monoclinic HfO₂ (P2₁/c), Mg-H pair (Mg_Hf–Hᵢ), spin-polarized, total moment 1 μB at charge state 0 and 0 μB at charge state -1 by HSE06 (remark: one charge is never the lowest (negative U); such values missed their lab check) → effective phonon energy ħΩ in charge state 0, along the 0/-1 configuration coordinate 28 meV, E(q = -1, R_eq of q = 0) − E(q = -1, R_eq of q = -1) 1.63 eV, Huang–Rhys factor in charge state -1, starting from the geometry of charge state 0 47, effective phonon energy ħΩ in charge state -1, along the 0/-1 configuration coordinate 31 meV, emission FWHM at 0 K for electron capture in charge state 0 0.62 eV
m-ZrO₂, Zn substitutional on Zr, spin-polarized, total moment 0 μB at charge state 0 and 1 μB at charge state -1 by r2SCAN (remark: one charge is never the lowest (negative U); one vibration describes it poorly; such values missed their lab check) → effective phonon energy ħΩ in charge state 0, along the 0/-1 configuration coordinate 72 meV, effective phonon energy ħΩ in charge state -1, along the 0/-1 configuration coordinate 22 meV